Compound  System  Method  Remark  Result
CH2(a) → CH(a) + H(a) on the Ru(10-15) facet  -  optB88-vdW//rev-vdW-DF2  the same calculation in rev-vdW-DF2 missed its lab check  forward activation barrier from the adsorbed reactant 0.30 eV
the reaction Al(acac)(CH3)2* → Al(CH3)2* + acac* on Mo(111)  acac: acetylacetonate  optB88-vdW//rev-vdW-DF2  the same calculation in rev-vdW-DF2 missed its lab check; the barrier may be far too high, as the path may not begin at the reactant's lowest pose  forward activation barrier from the adsorbed reactant 0.48 eV; apparent activation barrier, referenced to the gas-phase reactant -2.48 eV
elementary step MoO(OH)* + * → MoO* + OH* on tetragonal MoSi2(112) with Si termination  -  r2SCAN+rVV10//rev-vdW-DF2  the same calculation in rev-vdW-DF2 missed its lab check  forward activation barrier from the adsorbed reactant 0.93 eV
reaction Ni(Cp)* → Ni* + (Cp)* on Ni(111)  -  r2SCAN+rVV10//rev-vdW-DF2  the same calculation in rev-vdW-DF2 missed its lab check  forward activation barrier from the adsorbed reactant 0.49 eV
OSiO(a) → SiO(a) + O(a) on the Rh(111) facet  -  RPBE//rev-vdW-DF2  -  forward activation barrier from the adsorbed reactant 0.54 eV
CH2CH(CH2)OH(a) → CH2C(CH2)OH(a) + H(a) on the Ir(111) facet  -  RPBE//rev-vdW-DF2  -  forward activation barrier from the adsorbed reactant 0.45 eV
the reaction CHNH* → CH* + NH* on W(110)  -  optB88-vdW//rev-vdW-DF2  the same calculation in rev-vdW-DF2 missed its lab check  forward activation barrier from the adsorbed reactant 0.47 eV
reaction (EtCp)* → cyclo[C(CHCH3)CHCHCHCH]* + H* on Al/Ir-terminated IrAl(110)  -  r2SCAN+rVV10//rev-vdW-DF2  the same calculation in rev-vdW-DF2 missed its lab check  forward activation barrier from the adsorbed reactant 0.16 eV
the reaction Ti(NH)I4* → Ti(NH)I3* + I* on N/Ti-terminated TiN(100)  -  RPBE//rev-vdW-DF2  the barrier may be too low, as DFT didn't follow the whole path  forward activation barrier from the adsorbed reactant 0.17 eV
reaction cyclo[CH2CH2CHCHCH]* → CpH* + H* on Al-terminated γ-TiAl(110)  -  rev-vdW-DF2  this method missed its lab check  forward activation barrier from the adsorbed reactant 0.89 eV
Ni(CH3CH(CH3)NCHCHNC(CH3)CH3)* → Ni* + CH3CH(CH3)NCHCHNC(CH3)CH3* on Ni/Si-terminated NiSi(111)  -  optB88-vdW//rev-vdW-DF2  the same calculation in rev-vdW-DF2 missed its lab check; the saddle has no imaginary mode on a rigid slab; the barrier may be far too high, as the path may not begin at the reactant's lowest pose  forward activation barrier from the adsorbed reactant 0.61 eV
reaction MoCpN* → Mo(Cp)* + N* on Mo/N-terminated β-Mo2N(001)  -  r2SCAN+rVV10//rev-vdW-DF2  the same calculation in rev-vdW-DF2 missed its lab check  forward activation barrier from the adsorbed reactant 0.56 eV
CHNC* → CH* + CN* reaction on nickel-terminated δ-Ni2Si(100) (axes b < a < c)  -  r2SCAN+rVV10//rev-vdW-DF2  the same calculation in rev-vdW-DF2 missed its lab check  forward activation barrier from the adsorbed reactant 0.50 eV
Co(CH2CHCH2)(CO)* fragmentation step giving Co(CO)* + CH2CHCH2* on a CoSi2(110) slab with an Co/Si mixed termination  -  r2SCAN+rVV10//rev-vdW-DF2  the same calculation in rev-vdW-DF2 missed its lab check; a much lower path may exist  forward activation barrier from the adsorbed reactant 1.34 eV
H loss from BH2OCH(CH2N(CH3)2)(CH3)* to give BHOCH(CH2N(CH3)2)(CH3)* + H* on the Cu(111) facet  -  rev-vdW-DF2  this method missed its lab check  forward activation barrier from the adsorbed reactant 0.30 eV; apparent activation barrier, referenced to the gas-phase reactant -0.28 eV
breakup of surface-bound SiCl2F into surface-bound SiCl2 and F fragments on (021)-oriented, Si-terminated C49 TiSi2 (crystal axes chosen so that a < c < b)  -  r2SCAN+rVV10//rev-vdW-DF2  the same calculation in rev-vdW-DF2 missed its lab check  forward activation barrier from the adsorbed reactant 0.97 eV
the reaction CCC* → C2* + C* on Ru/Si-terminated CsCl-type RuSi(110)  -  RPBE//rev-vdW-DF2  the barrier may be too low, as DFT didn't follow the whole path  forward activation barrier from the adsorbed reactant 1.78 eV
the reaction chain-C6* → 2 CCC* on Si-terminated NbSi2(10-12)  chain-C6: a chain of bare carbon atoms  rev-vdW-DF2  this method missed its lab check; the surface itself rearranges  forward activation barrier from the adsorbed reactant 1.67 eV
RuH2(PF3)3(a) → RuH2(PF3)2(a) + PF3(a) at the Al-terminated RuAl(100) surface  -  RPBE//rev-vdW-DF2  -  forward activation barrier from the adsorbed reactant 0.44 eV
surface reaction SiCl2CH3* → SiClCH3* + Cl* on the Si-terminated PtSi(011) surface (axes b < a < c)  -  optB88-vdW//rev-vdW-DF2  the same calculation in rev-vdW-DF2 missed its lab check  forward activation barrier from the adsorbed reactant 0.46 eV